the reaction Si2Cl6* → SiCl2SiCl3* + Cl* on Si-terminated C54-TiSi2(111) precovered with 5.1 I per nm², 1.36 nm² cell / r2SCAN+rVV10//rev-vdW-DF2 (remark: the same calculation in rev-vdW-DF2 missed its lab check on clean surfaces' barriers; the layer rearranges into a higher form than its reference, and a lower one may exist; only an estimate, as no saddle converged) / activation barrier from the adsorbed reactant 2.57 eV / energy of the transition state relative to the gas-phase reactant 2.05 eV
surface decomposition of CH₃CCH* to CH₂CCH* + H* on the Al termination of NiAl(100) / rev-vdW-DF2 (remark: this method missed its lab check) / activation barrier from the adsorbed reactant 1.13 eV / energy of the transition state relative to the gas-phase reactant -1.76 eV
surface decomposition of CH₃CH₂CH₂* to CH₃CH₂CH* + H* on the Al termination of Ni₂Al₃(101̄1) / RPBE//rev-vdW-DF2 / activation barrier from the adsorbed reactant 1.47 eV
the reaction Al(CH3CH(CH2)CH3)2Cl* → Al(CH3CH(CH2)CH3)2* + Cl* on Al/Ru-terminated RuAl(110) / optB88-vdW//rev-vdW-DF2 (remark: the same calculation in rev-vdW-DF2 missed its lab check) / activation barrier from the adsorbed reactant 0.36 eV / energy of the transition state relative to the gas-phase reactant -2.23 eV
H abstraction, Mo((CH₃)₃CN)2(N(CH₃)₂)2(ads) → Mo(CH₃C(CH₂)(CH₃)N)((CH₃)₃CN)(N(CH₃)₂)2(ads) + H(ads), on Mo(321) with 7.8 O atoms/nm² preadsorbed, 1.67 nm² cell / rev-vdW-DF2 (remark: this method missed its lab check on clean surfaces' barriers; the layer rearranges into a higher form than its reference, and a lower one may exist; it may split as it lands) / activation barrier from the adsorbed reactant 0.75 eV
the reaction Ru(PhEt)(chd)* → Ru(PhEt)* + chd* on Ru(10-15) precovered with 1.2 PhEt per nm², 1.69 nm² cell, PhEt: ethylbenzene, chd: 1,3-cyclohexadiene / r2SCAN+rVV10//rev-vdW-DF2 (remark: the same calculation in rev-vdW-DF2 missed its lab check on clean surfaces' barriers; an adsorbate's ring lies on the surface, and has nearly left its metal; close to its periodic image, so may depend on the cell's size) / activation barrier from the adsorbed reactant 0.47 eV
CF₃CHO* → CF₃CO* + H* on Ir(111) precovered with 2.9 I/nm², 1.03 nm² cell / rev-vdW-DF2 (remark: this method missed its lab check on clean surfaces' barriers; only an estimate, as no saddle converged) / activation barrier from the adsorbed reactant 0.10 eV / reverse activation barrier from the separately adsorbed products 0.62 eV
reaction Cu(hfac)(cod)* → Cu(cod)* + hfac* on Al/Cu-terminated θ-CuAl2(101), cod: 1,5-cyclooctadiene, hfac: hexafluoroacetylacetonate / r2SCAN+rVV10//rev-vdW-DF2 (remark: the same calculation in rev-vdW-DF2 missed its lab check; it probably has a faster way to split) / activation barrier from the adsorbed reactant 0.52 eV / energy of the transition state relative to the gas-phase reactant -2.32 eV
MoCl₄–Cl bond-breaking step MoCl₅* → MoCl₄* + Cl* on Si-terminated Mo₃Si(110) with 3.0 N(CH₃)₂ nm⁻² preadsorbed, 1.35 nm² cell / rev-vdW-DF2 (remark: this method missed its lab check on clean surfaces' barriers; the layer rearranges into a higher form than its reference, and a lower one may exist) / activation barrier from the adsorbed reactant 0.19 eV / energy of the transition state relative to the gas-phase reactant -2.95 eV / energy of the transition state less that on the clean surface, both relative to the gas 0.58 eV
SiCH₃(ads) → CH₃(ads) + Si(ads) on CoSi₂(110) (Co/Si termination) / RPBE//rev-vdW-DF2 / activation barrier from the adsorbed reactant 1.70 eV
H-elimination step cyclo[C(CHCH₃)CHCHCHCH]* → cyclo[C(CHCH₂)CHCHCHCH]* + H* on an Rh(100) slab / rev-vdW-DF2 (remark: this method missed its lab check) / activation barrier from the adsorbed reactant 0.39 eV / energy of the transition state relative to the gas-phase reactant -3.63 eV
cleavage of AlHCl* into AlH* and Cl* on Al/Cu-terminated η2-CuAl(001) (setting with b shortest and a longest) / RPBE//rev-vdW-DF2 (remark: the saddle has no imaginary mode on a rigid slab) / activation barrier from the adsorbed reactant 0.51 eV
the reaction CH2CCHC* → CHCCHC* + H* on Si-terminated HfSi(210) (axes b < c < a) / RPBE//rev-vdW-DF2 / activation barrier from the adsorbed reactant 1.49 eV
reaction SiH₂I₂* → SiH₂I* + I* on Ru/Si-terminated CsCl-type RuSi(110) precovered with 14.4 Si per nm², 0.97 nm² cell / rev-vdW-DF2 (remark: this method missed its lab check on clean surfaces' barriers) / activation barrier from the adsorbed reactant 0.63 eV / energy of the transition state relative to the gas-phase reactant 0.08 eV
the reaction TiCl4* → TiCl3* + Cl* on Al-terminated Al3Ti(110) precovered with 7.1 CH3 per nm², 1.4 nm² cell / RPBE//rev-vdW-DF2 (remark: the layer has a lower arrangement that the search missed; the surface itself rearranges; the layer rearranges into a higher form than its reference, and a lower one may exist; the search may have missed a lower arrangement of the layer; the layer is metastable; getting through the layer probably has a higher barrier; only an estimate, as no saddle converged; the reactant is unbound in this method, so this means little) / activation barrier from the adsorbed reactant 2.47 eV
SiI₃OCH(CH₃)₂* dissociation into CH₃CH(CH₃)O* and SiI₃* on the Si/Ti-terminated Ti₅Si₃(0001) surface / optB88-vdW//rev-vdW-DF2 (remark: the same calculation in rev-vdW-DF2 missed its lab check; the program warned about an electronic state; an adsorbate has partly split; it probably has a faster way to split; further bonds break past the saddle) / activation barrier from the adsorbed reactant 0.53 eV